- NbVIr2 [P4/mmm]: PET-OMat-S (machine-learned potential) energy of formation -0.5 eV per atom
- Ba3OS2 [P-3m1], +0.8% uniaxial strain along [1-100]: DFT-PBEsol lowest optical phonon at the zone centre (negative if imaginary) 51.63 cm⁻¹
- Ge3C [#166]: DFT-r2SCAN density of states within about 0.2 eV of the Fermi level 0.051 states/eV per atom
- ZrTiZnGa [#119]: DFT-r2SCAN volume 17 Å³ per atom
- Cd2OS [#156], pressurized to 0.5 GPa: DFT-HSE06 computed smallest direct gap 0.580 eV
- Ta5Ru [#65], uniaxial strain ∥ [100]: +4.5%: PET-OMat-S (machine-learned potential) (remark: without LO-TO splitting) top optical phonon 191 cm⁻¹
- Pb2Ge3C [#8], pressurized to 6 GPa: DFT (LDA) volume 21 Å³ per atom
- Ga3In2As4Sb [Cm]: r2SCAN+rVV10 energy of formation -0.3 eV per atom
- TaRh2Cu [#225]: DFT-HSE06 computed band gap 0.0 eV
- Ti4TaV3Mn2 [#38], uniaxial strain ∥ [100]: +1%: DFT-r2SCAN (remark: without LO-TO splitting) top optical phonon 318 cm⁻¹
- Cu4Ag [C2/m]: BEEF-vdW volume 14 Å³ per atom
- Ga3PSb2 [P3m1], +1.5% shear strain between [0001] and [11-20]: OFR2 density of states within about 0.2 eV of the Fermi level 0.041 states/eV per atom
- KGeO6I [#149], uniaxial strain ∥ [1-100]: -1.2%: DFT-r2SCAN (remark: without LO-TO splitting) top optical phonon 720 cm⁻¹
- barium azide (BaN6) [#70]: DFT (LDA) (remark: doubtful: it relaxed to a cell whose proportions differ from the given one's by over 8%; without LO-TO splitting) top optical phonon 2169 cm⁻¹
- SnVAsO6 [#149]: DFT-r2SCAN (remark: not the ground state; without LO-TO splitting) top optical phonon 705 cm⁻¹
- Cs4TlF5 [#79]: DFT-PBEsol computed smallest direct gap 4.702 eV